N_O in amorphous In-Zn oxide (In:Zn = 2:1), site: O, original coordination: 3 In (2.09, 2.09, 2.12 Å), Fermi level: CBM, reference states: ½N₂ and ½O₂ by HISS (remark: a learned potential made the glass; not checked against measurements, and a related check on crystals missed; a single hole may be bound too weakly; one site in one model) => formation energy at charge 0 4.59 eV
bixbyite scandium oxide, As incorporated on the Sc sublattice (As(Sc)), 8a site, CN = 6 (O), d_avg = 2.12 Å by G0W0@r2SCAN + r2SCAN relaxation energies (remark: the host's gap may be too narrow; not converged with the cell's size; not checked against measurements) => (0/2+) charge transition level above the VBM 3.27 eV
rearrangement of Ti(NH)Cl₂* into Ti(HCl)NCl* on the N/Ti termination of TiN(100) by harmonic transition-state theory on optB88-vdW//rev-vdW-DF2 (remark: the same calculation in rev-vdW-DF2 missed its lab check on barriers) => log10 kf(200 °C) in s⁻¹ -17.6, log10 kf(300 °C) in s⁻¹ -12.1, log10 kf(400 °C) in s⁻¹ -8.3, lg(k_rev/s⁻¹) at 300 °C 11.7
2×1-reconstructed Si(100) slab with both atoms of every dimer singly H-terminated, C atom (in C7H10Ru; bonded to 3 C and Ru) of the adsorbed product of the step Si-H* + Ru(EtCp)(dmpd) → Si-Ru(EtCp)* + Hdmpd (dmpd = 2,4-dimethylpentadienyl), adsorbed at an areal density of 0.85/nm² by r2SCAN on r2SCAN+rVV10 geometries (remark: the product may have lower forms; less sure, as electrons probably drifted into a level that the hole pulls down) => q_Bader(C) with the core hole (hole charge included) -1.18 e, core-hole-induced increase in the adsorbate's Bader electron count (overestimates CT) 0.45
the 180° domain wall on (110) in polar orthorhombic (Pca21) HfO2, a twin that exchanges a and b, by the operation (b,a,-c) by LDA on r2SCAN+rVV10 geometries (remark: not checked against measurements) => domain-wall energy 564.8 mJ/m², wall-migration barrier for the entire wall advancing one step, each O staying in its own cation tetrahedron 106.7 mJ/m²
wurtzite cadmium sulfide (space group P6₃mc), Al incorporated on the Cd sublattice (Al(Cd)) by HSE06 + a hydrogenic model with r2SCAN's band mass (remark: this method missed its lab check) => (0/+) charge transition level above the VBM 2.20 eV, (0/+) charge transition level below the CBM 0.03 eV [expt.: CdS (P63mc): defect level below the conduction band 0.03 eV (for Al, donor, on Cd site), defect level below the conduction band 33 meV (for Al, donor, cation site)]
GaN (wurtzite), Er content 33.3% of cation sites, zero external stress, random alloy modelled by one Ga₃₂Er₁₆N₄₈ SQS by DFT (LDA) (remark: the same calculation in HSE06 missed its lab check; 4f levels left out) => calculated VBM–CBM gap (counting any defect levels) 2.1 eV
alpha-quartz SiO2 (space group P3221), C on O's site next to Sn on Si's site, charge +1, spin 1/2, about C1 symmetry, nucleus: Si with 4 O at 1.60 to 1.68 Å, 2.87 Å from the atom with the most spin by DD-PBE0 on HSE06 geometries (remark: this charge is never the stable one; the isotropic part lacks core polarization) => isotropic HFCC of ²⁹Si -15.1 MHz, ²⁹Si anisotropic HFCC A_aniso (A∥ = A_iso + 2A_aniso) -2.06 MHz
TiHBr₃* + H* → TiBr₃* + H₂* over the Al-terminated γ-TiAl (110) surface by rev-vdW-DF2 (remark: this method missed its lab check; the saddle is only one stage's, and another may be higher; a lower path, on which other bonds change too, may exist; DFT didn't follow the whole path) => activation barrier with respect to the separately adsorbed reactants 1.47 eV
gas-phase fragmentation of the PHCl⁻ anion to H⁻ and neutral PCl by ωB97M-V//ωB97X-D3(BJ) (remark: not checked against measurements) => energy change on dissociation at 0 K 3.78 eV
theta-Al2O3 (space group C2/m), F on O's site next to interstitial H, in its lowest form at each charge by DFT-HSE06 (remark: not checked against measurements) => formation energy change ΔE_form of the defect in charge state 0 for a -1.5% hydrostatic change in cell volume 115 meV, formation energy change ΔE_form of the defect in charge state 0 for a +1.5% hydrostatic change in cell volume -111 meV, strain-induced shift in formation energy under -2% in-plane biaxial strain on (001), charge state q = 0 138 meV, strain-induced shift in formation energy under +2% in-plane biaxial strain on (001), charge state q = 0 -119 meV, formation energy relative to the unstrained crystal at -1% strain under [100] uniaxial stress, defect charge 0 46 meV, formation energy relative to the unstrained crystal at +1% strain under [100] uniaxial stress, defect charge 0 -40 meV
triclinic iridium ditelluride (space group P1̄), r2SCAN-optimized geometry with lattice parameters a < b < c by HSE06 + Boltzmann transport with a constant mean free path (remark: not checked against measurements; without dispersion, so weakly bound layers or chains may lie too far apart) => Δρ⊥/ρ0 (orbital, averaged over three axes, Bλ = 100 T·nm) 2.9 %, Δρ⊥/ρ0 (orbital, averaged over three axes, Bλ = 1000 T·nm) 71 %, orbital Δρ∥/ρ0 averaged over three axes at Bℓ = 100 T·nm 1.6 %, orbital Δρ∥/ρ0 averaged over three axes at Bℓ = 1000 T·nm 30 %
subsurface interstitial H under the ferromagnetic Co(0001) surface, H coverage of 2.1 atoms/nm², most favorable site 2.15 to 4.3 Å beneath the surface by rev-vdW-DF2 (remark: this method missed its lab check on pure metals) => E_abs(H) vs. ½ H₂(g) (exothermic if < 0) 0.11 eV, energy relative to adsorbed H 0.67 eV
4H-silicon carbide, interstitial Zn atom (Znᵢ), 4H phase, in the +2 charge state by DFT-PBEsol => Zn–C distance to the 4 nearest C neighbors 1.95 angstrom, stretching force constant between zinc and each of its 4 nearest carbon atoms 10.8 eV/Å², Zn–Si distance to the 6 nearest Si neighbors 2.34 angstrom, stretching force constant between zinc and each of its 6 nearest silicon atoms 7.6 eV/Å²
the reaction Ir(C2H4)2(acac)* + O* → Ir(C2H4)2* + CH3C(O)2CHC(CH3)O* on Ir(111), acac: acetylacetonate by rev-vdW-DF2 (remark: this method puts whole depositions too far uphill) => ΔrE for separately adsorbed species -0.35 eV
the gas-phase dissociative electron attachment e⁻ + Ag(C2H4) → Ag⁻ + C2H4 by ωB97M-V//ωB97X-D3(BJ) (remark: not checked against measurements) => thermodynamic threshold energy at 0 K -1.00 eV